amorphous In-Ga oxide (In:Ga = 1:5), Ga atom (bonded to 4 O; 3.56 Å from the defect) at interstitial H (charge -1; as H on metal; nearest metals Ga at 1.9 Å, In at 1.9 Å, Ga at 3.0 Å, Ga at 3.2 Å and Ga at 3.5 Å) by r²SCAN (remark: such values missed their lab check; a learned potential made the glass; usually not the lowest form at this charge) -> quadrupole coupling C_Q of ⁷¹Ga 20.6 MHz, field-gradient asymmetry η 0.19
amorphous Ga-Zn oxide (Ga:Zn = 2:1), Ga atom (bonded to 4 O; 1.96 Å from the defect) at an O vacancy with one H 3.4 Å away (charge +1; as H on metal; the missing O was bonded to 2 Ga and 1 Zn; the metals nearest to the vacant site are Ga at 1.7 Å, Ga at 2.0 Å, Zn at 2.1 Å, Ga at 3.3 Å and Zn at 3.4 Å) by LAK on r2SCAN geometries (remark: such values missed their lab check; a learned potential made the glass) -> quadrupole coupling C_Q of ⁷¹Ga -16.1 MHz
a-InGaO (In:Ga = 1:2), Ga atom (bonded to 4 O; 3.80 Å from the defect) at interstitial H (charge +1; as a hydroxyl; nearest metals Ga at 2.4 Å, In at 2.8 Å, Ga at 2.8 Å, In at 3.0 Å and Ga at 3.1 Å) by HSE06 on r2SCAN geometries (remark: such values missed their lab check; a learned potential made the glass) -> quadrupole coupling C_Q of ⁷¹Ga 23.0 MHz
a-In–Ga–Zn–O with cation ratio In:Ga:Zn = 1:4:1, Ga atom (bonded to 4 O; 3.53 Å from the defect) at interstitial H (charge +1; as a hydroxyl; nearest metals Ga at 2.4 Å, In at 2.8 Å, Ga at 2.8 Å, Ga at 3.0 Å and In at 3.1 Å) by LAK on r2SCAN geometries (remark: such values missed their lab check; a learned potential made the glass) -> quadrupole coupling C_Q of ⁷¹Ga 15.9 MHz
a-GaZnO (Ga:Zn = 5:1), Ga atom (bonded to 4 O; 3.59 Å from the defect) at interstitial H (charge -1; as H on metal; nearest metals Ga at 1.5 Å, Zn at 2.2 Å, Ga at 2.7 Å, Ga at 3.0 Å and Ga at 3.3 Å) by HSE06 on r2SCAN geometries (remark: such values missed their lab check; a learned potential made the glass; usually not the lowest form at this charge; includes a lasting rearrangement of the glass) -> quadrupole coupling C_Q of ⁷¹Ga -20.6 MHz